Simulation summary

Within GGA-PBEsol, BePt₄Pd₆Co₄ (#139) is found to have a formation energy of -0.1 eV atom⁻¹. ZnMn₃ (#123) was studied in r²SCAN, where its formation energy equals -0.1 eV atom⁻¹. PbLa₅Si₂O (#130) was studied in r²SCAN, where its formation energy equals -1.3 eV atom⁻¹. ZrNi₂ZnO₅ (#63) was studied in r2SCAN+U, where its formation energy equals -2.1 eV atom⁻¹. InGe₃N₅ (#4) was studied in r²SCAN, where its formation energy equals 0.0 eV atom⁻¹. Within r2SCAN+rVV10, β-Mg3As2 (P-3m1) is found to have a formation energy of -0.8 eV atom⁻¹. Measurements on Mg3As2 (phase not stated) find a formation enthalpy of -371.5 kJ/mol (298 K). Within r2SCAN+U, Cd2MnO4 (Pbam) is found to have a formation energy of -1.6 eV atom⁻¹. Fe2OF4 (Pmma) was studied in r2SCAN+U, where its formation energy equals -2.4 eV atom⁻¹. Within r2SCAN+rVV10, YCuNiS4 (Pm) is found to have a formation energy of -1.0 eV atom⁻¹. Within r2SCAN+U+rVV10, TiPtSF₆ (#2) is found to have a formation energy of -2.5 eV atom⁻¹. Al₄Ge₃ (#119) was studied in r²SCAN, where its formation energy equals 0.1 eV atom⁻¹. SnPdNi₂O₅ (#25) was studied in r2SCAN+U+rVV10, where its formation energy equals -1.0 eV atom⁻¹. CoSrP (#109) was studied in r²SCAN, where its formation energy equals -0.7 eV atom⁻¹. Within r²SCAN, SnHf₂O₂ (#139) is found to have a formation energy of -2.3 eV atom⁻¹. Within r2SCAN+rVV10, Ni2P (P-62m) is found to have a formation energy of -0.5 eV atom⁻¹. Measurements on Ni2P (P-62m) find a formation enthalpy of -44 kcal/mol (298 K). CuFe₂Hf₅ (#123) was studied in r²SCAN, where its formation energy equals -0.1 eV atom⁻¹.